Within r²SCAN, orthorhombic Nb4CN3 [Cmmm] is found to have a V/N of 11 Å3/atom.
RbK2Ag3C6 [C2/m] was studied in G0W0+BSE, where its E_b (lowest direct exciton) equals 1.002 eV and its refractive index at 589 nm including excitonic effects equals 1.883.
Within HSE06, PbGe2SeTe2 [Immm] is found to have a calculated minimum direct energy gap of 0.762 eV.
Pd3CoPtNi5 [Pm] was studied in PET-OMat-S (machine-learned potential) (remark: without LO-TO splitting), where its highest phonon wavenumber at q = 0 (without LO–TO splitting) equals 250 1/cm.
Within r²SCAN, CuCN [P6mm] (+2.4% biaxial strain in the (11-20) plane) is found to have a strain perpendicular to the (11-20) plane of -0.995 %.
tetragonal BiGa2AlN4 [I-4] was studied in PBEsol, where its min. optical phonon freq. at Γ (imag. as negative) equals 136.2 1/cm.
LaSeH [P-6m2] was studied in BEEF-vdW, where its isotropic aggregate V_S equals 2.781 km s⁻¹ and its θ_D from elastic constants equals 335.9 K.
trigonal IrCoCu2Al6 [P3m1] was studied in r²SCAN, where its near-Fermi-level density of states (DOS, window half-width ≈ 0.2 eV) equals 0.227 states/eV per atom.
Within LDA, monoclinic MgAgAlSe3 [Cm] (remark: doubtful: it includes the strain energy of another functional's geometry) is found to have a ΔH_f of -0.8 eV per atom.
Within r²SCAN, trigonal Tl3ClBr2 [P-3m1] is found to have a Hill-averaged shear modulus G_H of 6.54 GPa, an E_VRH of 17.72 GPa, a second-order elastic constant C11 of 29.32 GPa, a second-order elastic constant C12 of 13.30 GPa and a second-order elastic constant C13 of 18.45 GPa.
Within PET-OMat-S (machine-learned potential), tetragonal TiRu4Al3 [P4/mmm] is found to have a Hill-averaged shear modulus G_H of 95.61 GPa, an E_VRH of 247.1 GPa, a second-order elastic constant C11 of 321.3 GPa, a second-order elastic constant C12 of 140.9 GPa, a second-order elastic constant C13 of 135.7 GPa and a second-order elastic constant C33 of 316.0 GPa.
triclinic Ti2VTe4 [P-1] was studied in PBEsol+DMFT, where its largest persistent d-electron local moment in the paramagnet equals 2.515 μB and its largest instantaneous d-shell magnetic moment equals 2.856 μB.
Within PBEsol, cubic NbRuCoGa [F-43m] (on the lattice of NbRuCoAl) is found to have a net spin moment of 0.2 μB per atom.
D019 Fe3Ga (-2% uniaxial strain along [0001]) was studied in PBEsol+DMFT, where its largest persistent d-electron local moment in the paramagnet equals 1.426 μB, its largest instantaneous d-shell magnetic moment equals 2.163 μB and its quasi-particle mass in units of the bare band mass equals 3.685.
Within GAM, rhombohedral SrHfF6 [R-3] is found to have a calculated minimum direct energy gap of 6.976 eV.
Within EV93, tetragonal YRh2P2 [P4/nmm] is found to have a calculated E_gap of 0.0 eV.